Q: What does LC-ωPBE-D3(BJ)/SMD//B3LYP-D4 give for TiF$_{3}$–OTi(OH)$_{3}$ + H$_{3}$O⁺(aq) (Ti–O acid hydrolysis, TiO$_{2}$ cluster model) (3 additional explicit water molecules, 1 M etchant, hydrolysis) (remark: this method missed its lab check; the change with temperature is unreliable; the metal has fewer neighbors than in many solids, so may react far more easily than its film; the metal may hold too few waters; ωB97M-V's barriers on metals are below measured ones; forms with a further bridge, which can be much lower, were left out)?
A: The log10 of the Eyring rate per bond in s⁻¹ (80 °C, 1 mol/L of etchant) is 6.4 and the log10 of the Eyring rate per bond in s⁻¹ (160 °C, 1 mol/L of etchant) is 7.7.

Task: estimate the LC-ωPBE-D3(BJ)/SMD//B3LYP-D4 result for the aqueous-phase reaction of NH$_{2}$O⁻ with the hydrogen-terminated Si10 cage that cleaves the SiH(OH)-Si bond at an edge site representing the (100) surface (extra explicit waters: 3, etchant: 1 M, mechanism: associative) (remark: this method missed its lab check; the change with temperature is unreliable).
Answer: log10 of the Eyring rate per bond in s⁻¹ (80 °C, 1 mol/L of etchant) 6.6

Task: estimate the r2SCAN-D4/SMD//B3LYP-D4 result for the aqueous cleavage of the Si-O bond of Si(OH)3-OC(O)CH3 (a cluster model of deposited SiO2) by acid hydrolysis with H3O⁺ (extra explicit waters: 3, etchant: 1 M, mechanism: associative) (remark: this method missed its lab check; the change with temperature is unreliable; probably too high, as the hydronium must stay beside the bond).
Answer: log10 of the Eyring rate per bond in s⁻¹ (80 °C, 1 mol/L of etchant) 2.8 and log10 of the Eyring rate per bond in s⁻¹ (160 °C, 1 mol/L of etchant) 2.6

Task: estimate the r2SCAN-D4/SMD//B3LYP-D4 result for the wet-etch step in which aqueous OH⁻ breaks the Si-H bond of SiGe (modeled as the cluster Si(GeH$_{3}$)$_{2}$F-H) (extra explicit waters: 3, etchant: 1 M, mechanism: associative) (remark: this method missed its lab check; the change with temperature is unreliable).
Answer: log10 of the Eyring rate per bond in s⁻¹ (80 °C, 1 mol/L of etchant) 6.6

Task: estimate the r2SCAN-D4/SMD//B3LYP-D4 result for the wet-etch step in which aqueous F⁻ with NH$_{4}$⁺ cleaves the Si-Si bond of SiH$_{2}$(OH)-SiH$_{3}$ (cluster model of Si) (microsolvated by 3 additional H2O, c(preassociated etchant) = 1 mol/L, associative path) (remark: this method missed its lab check; the change with temperature is unreliable).
Answer: log10 of the Eyring rate per bond in s⁻¹ (80 °C, 1 mol/L of preassociated etchant) 3.0

Q: What does PBE0-D3(BJ)/SMD//B3LYP-D4 give for F⁻-mediated scission, with NH$_{4}$⁺ present, of the Ge-Ge σ bond in GeH(OH)$_{2}$-GeH$_{3}$ in water (cluster model of germanium) (direct mechanism with no adduct intermediate, 3 additional explicit waters, preformed etchant complex at 1 mol/L) (remark: this method missed its lab check; the change with temperature is unreliable; ωB97M-V's barriers for Ge and SiGe are far above those from measured etch rates)?
A: The log10 of the Eyring rate per bond in s⁻¹ (80 °C, 1 mol/L of preassociated etchant) is -6.4.

Q: What does r2SCAN-D4/SMD//B3LYP-D4 give for the aqueous cleavage of the Al-N bond of AlCl2(H2O)-NH2 (a cluster model of AlN) by H3PO4 (3 further explicit waters, etchant at 1 mol/L, a path on which the metal first binds the new group) (remark: this method missed its lab check; the change with temperature is unreliable; the metal has fewer neighbors than in many solids, so may react far more easily than its film; the metal may hold too few waters; ωB97M-V's barriers on metals are below measured ones)?
A: The log10 of the Eyring rate per bond in s⁻¹ (80 °C, 1 mol/L of etchant) is 3.4 and the log10 of the Eyring rate per bond in s⁻¹ (160 °C, 1 mol/L of etchant) is 5.2.

Q: What does ωB97M-V/C-PCM//B3LYP-D4 give for the aqueous cleavage of the Si-H bond of SiH-H on an edge of a ten-atom cage cut from silicon and capped with H, as on a (100) face (a cluster model of silicon) by water (helped by NH3) (extra explicit waters: 3, etchant: 1 M, mechanism: associative) (remark: this method missed its lab check; the change with temperature is unreliable)?
A: The log10 of the Eyring rate per bond in s⁻¹ (80 °C, 1 mol/L of etchant) is -3.6.

Q: What does ωB97M-V/C-PCM//B3LYP-D4 give for the cleavage of the Sc–N bond by aqueous HF$_{2}$⁻ in the Sc(OH)$_{2}$(H$_{2}$O)-NHSc(OH)$_{2}$(H$_{2}$O) cluster model of ScN (3 additional explicit water molecules, 1 M etchant, pathway in which the metal first binds the incoming group) (remark: this method missed its lab check; the metal has fewer neighbors than in many solids, so may react far more easily than its film; the metal may hold too few waters; ωB97M-V's barriers on metals are below measured ones; forms with a further bridge, which can be much lower, were left out)?
A: The log10 of the Eyring rate per bond in s⁻¹ (25 °C, 1 mol/L of etchant) is 3.6.

Q: What does ωB97M-V/C-PCM//B3LYP-D4 give for the aqueous cleavage of the B-O bond of B(OH)2-OSi(OH)3 (a cluster model of borosilicate glass) by F⁻ (1 further explicit water, etchant at 1 mol/L, associative path) (remark: this method missed its lab check; the change with temperature is unreliable; with so few waters the barrier may be far off)?
A: The log10 of the Eyring rate per bond in s⁻¹ (80 °C, 1 mol/L of etchant) is 0.6.

Task: estimate the DLPNO-CCSD(T)/CBS//B3LYP-D4 plus ωB97M-V/SMD solvation result for the HF-assisted H$_{2}$O$_{2}$ oxidation of the Si-Si bond of the Si model cluster SiH$_{2}$(OH)-SiH$_{3}$ in aqueous solution (1 mol dm⁻³ preassociated etchant, 3 further water molecules treated explicitly, oxidation in more than one elementary step) (remark: this method missed its lab check; the change with temperature is unreliable).
Answer: log10 of the Eyring rate per bond in s⁻¹ (80 °C, 1 mol/L of preassociated etchant) -3.7

Q: What does LC-ωPBE-D3(BJ)/SMD//B3LYP-D4 give for the wet-etch step in which H$_{3}$PO$_{4}$ in water breaks the Ge-O bond of the SiGe cluster model GeH(SiH$_{3}$)$_{2}$-OH (extra explicit waters: 3, etchant: 1 M, mechanism: associative) (remark: this method missed its lab check; the change with temperature is unreliable)?
A: The log10 of the Eyring rate per bond in s⁻¹ (80 °C, 1 mol/L of etchant) is 5.5 and the log10 of the Eyring rate per bond in s⁻¹ (160 °C, 1 mol/L of etchant) is 5.1.

Task: estimate the LC-ωPBE-D3(BJ)/SMD//B3LYP-D4 result for the aqueous cleavage of the Hf-O bond of Hf(OH)3-OY(OH)2(H2O) (a cluster model of doped or mixed HfO2) by water (pure-water hydrolysis, 3 explicit water molecules added) (remark: this method missed its lab check; the change with temperature is unreliable; the metal has fewer neighbors than in many solids, so may react far more easily than its film; the metal may hold too few waters; ωB97M-V's barriers on metals are below measured ones; forms with a further bridge, which can be much lower, were left out).
Answer: log10 of the Eyring rate per bond in s⁻¹ (80 °C, in pure water) 6.1 and log10 of the Eyring rate per bond in s⁻¹ (160 °C, in pure water) 7.5

Q: What does PBE0-D3(BJ)/SMD//B3LYP-D4 give for the wet-etch step in which HF in water breaks the Ge-Si bond of the SiGe cluster model Ge(OH)F$_{2}$-SiH$_{3}$ (extra explicit waters: 3, etchant: 1 M, mechanism: associative) (remark: this method missed its lab check; the change with temperature is unreliable; ωB97M-V's barriers for Ge and SiGe are far above those from measured etch rates)?
A: The log10 of the Eyring rate per bond in s⁻¹ (80 °C, 1 mol/L of etchant) is -16.5.

Task: estimate the r2SCAN-D4/SMD//B3LYP-D4 result for aqueous-phase Si–N bond cleavage by H2O, assisted by H$_{3}$PO$_{4}$, at the SiF$_{2}$-NH linkage of the ring SiF$_{2}$NH(SiH$_{2}$NH) (cluster model of silicon nitride) (extra explicit waters: 3, etchant: 1 M, mechanism: associative) (remark: this method missed its lab check; the change with temperature is unreliable; another path, with a much lower barrier, may be taken instead; ωB97M-V's Si-N barriers are far below those from measured etch rates).
Answer: log10 of the Eyring rate per bond in s⁻¹ (80 °C, 1 mol/L of etchant) 5.9 and log10 of the Eyring rate per bond in s⁻¹ (160 °C, 1 mol/L of etchant) 6.9

Q: What does DLPNO-CCSD(T)/CBS//B3LYP-D4 plus ωB97M-V/SMD solvation give for the SiH(NH$_{2}$)$_{2}$-H cluster modelling H-rich nitride or polysilazane, with its Si-H bond oxidized by H$_{2}$O$_{2}$ in aqueous solution (1 M etchant, +3 explicit H2O, multi-step oxidation) (remark: this method missed its lab check; the change with temperature is unreliable)?
A: The log10 of the Eyring rate per bond in s⁻¹ (80 °C, 1 mol/L of etchant) is -0.1.